Simulation summary

ordered In0.6Ga0.4Sb (Cm, no. 8)
functional: r²SCAN
atomic volume: 32.6 A^3/atom

HfZr2O6 (I4/mmm, no. 139), at 3 GPa
functional: MACE-MPA-0+D3(BJ) (machine-learned potential)
atomic volume: 10.9 A^3/atom

Sn3SeTe2 (P-3m1, no. 164)
functional: PET-OMAD-S (machine-learned potential)
atomic volume: 29.3 A^3/atom

BaZrFe4P4 (C2/m), +0.8% biaxial strain in the (100) plane
functional: GGA-PBE
atomic volume: 15.0 A^3/atom